Calculated properties

a-InGaZnO₄ at a low density of 5.53 g/cm³, In atom (bonded to 5 O; to 4 O without the defect; 3.01 Å from the defect) at interstitial H (charge -1; as a hydroxyl; nearest metals Zn at 2.3 Å, Zn at 2.4 Å, Ga at 3.0 Å, In at 3.0 Å and Zn at 3.0 Å)
functional: r²SCAN
remark: not checked against measurements; a learned potential made the glass; metals trap two of the electrons, and in HSE06 such forms are almost never as stable as charge +1; includes a lasting rearrangement of the glass; without the cell's charged background, about 0.2 eV higher per unit of positive charge; with the core hole its sign may differ
In 1s binding energy shift in the initial-state approximation, relative to the In mean in the pristine film: 0.05 eV
ΔEB(In 1s, initial state) with respect to the same site in the defect-free cell: -0.30 eV

amorphous In-Ga-Zn oxide (In:Ga:Zn = 4:1:1), In atom (neighbours O at 2.06, 2.10, 2.10, 2.12 and 2.25 Å; nearest metal In at 3.05 Å), defect-free, quenched sample 2
functional: r²SCAN
remark: not checked against measurements; a learned potential made the glass
In 1s binding energy shift in the initial-state approximation, relative to the In mean in the pristine film: -0.05 eV

amorphous form of In₂O₃, In atom (bonded to 5 O; 3.16 Å from the defect) at interstitial H (charge -1; as H on metal; nearest metals In at 1.8 Å, In at 1.9 Å, In at 3.2 Å, In at 3.3 Å and In at 3.4 Å)
functional: r²SCAN
remark: not checked against measurements; a learned potential made the glass; usually not the lowest form at this charge; includes a lasting rearrangement of the glass; without the cell's charged background, about 0.2 eV higher per unit of positive charge; with the core hole its sign may differ
In 1s binding energy shift in the initial-state approximation, relative to the In mean in the pristine film: 0.19 eV
ΔEB(In 1s, initial state) with respect to the same site in the defect-free cell: -0.34 eV

amorphous In-Ga oxide (In:Ga = 3:1), In atom (bonded to 5 O; to 6 O without the defect; 3.89 Å from the defect) at an O vacancy holding one H (charge +1; as H on metal; the missing O was bonded to 3 In and 1 Ga; nearest metals In at 2.1 Å, In at 2.4 Å, In at 2.5 Å, Ga at 3.2 Å and Ga at 3.4 Å)
functional: r²SCAN
remark: not checked against measurements; a learned potential made the glass; includes a lasting rearrangement of the glass; without the cell's charged background, about 0.2 eV higher per unit of positive charge; with the core hole its sign may differ
In 1s binding energy shift in the initial-state approximation, relative to the In mean in the pristine film: -0.29 eV
ΔEB(In 1s, initial state) with respect to the same site in the defect-free cell: -0.09 eV

amorphous phase of In-Ga-Zn-O with 2:1:1 cation stoichiometry, In atom (bonded to 5 O; 3.38 Å from the defect) at interstitial H (charge +1; as a hydroxyl; nearest metals In at 2.6 Å, Ga at 2.6 Å, In at 2.6 Å, Ga at 2.6 Å and In at 2.9 Å)
functional: r²SCAN
remark: not checked against measurements; a learned potential made the glass; includes a lasting rearrangement of the glass; without the cell's charged background, about 0.2 eV higher per unit of positive charge; with the core hole its sign may differ
In 1s binding energy shift in the initial-state approximation, relative to the In mean in the pristine film: 0.13 eV
ΔEB(In 1s, initial state) with respect to the same site in the defect-free cell: -0.04 eV

amorphous phase of In-Ga-Zn-O with 3:1:1 cation stoichiometry, In atom (bonded to 5 O; 3.64 Å from the defect) at an O vacancy holding one H (charge -1; as H on metal; the missing O was bonded to 2 In and 1 Zn; nearest metals In at 1.6 Å, In at 2.1 Å, In at 2.2 Å, Zn at 2.6 Å and Zn at 3.1 Å)
functional: r²SCAN
remark: not checked against measurements; a learned potential made the glass; it may ionize in a larger cell; metals trap two of the electrons, and in HSE06 such forms are almost never as stable as charge +1; without the cell's charged background, about 0.2 eV higher per unit of positive charge; with the core hole its sign may differ
In 1s binding energy shift in the initial-state approximation, relative to the In mean in the pristine film: -0.20 eV
ΔEB(In 1s, initial state) with respect to the same site in the defect-free cell: -0.02 eV

amorphous phase of In-Ga-Zn-O with 4:2:3 cation stoichiometry, In atom (neighbours O at 2.08, 2.08, 2.16, 2.19 and 2.22 Å; nearest metal In at 3.07 Å), undefected host, quenched structure no. 1
functional: r²SCAN
remark: not checked against measurements; a learned potential made the glass
In 1s binding energy shift in the initial-state approximation, relative to the In mean in the pristine film: 0.22 eV

amorphous phase of In-Ga-Zn-O with 10:1:1 cation stoichiometry, In atom (bonded to 5 O; to 6 O without the defect; 2.55 Å from the defect) at interstitial H (charge -1; as a hydroxyl; nearest metals In at 2.6 Å, In at 2.6 Å, In at 2.8 Å, In at 2.9 Å and In at 3.0 Å)
functional: r²SCAN
remark: not checked against measurements; a learned potential made the glass; it may ionize in a larger cell; metals trap two of the electrons, and in HSE06 such forms are almost never as stable as charge +1; includes a lasting rearrangement of the glass; without the cell's charged background, about 0.2 eV higher per unit of positive charge; with the core hole its sign may differ
In 1s binding energy shift in the initial-state approximation, relative to the In mean in the pristine film: 0.25 eV
ΔEB(In 1s, initial state) with respect to the same site in the defect-free cell: -0.02 eV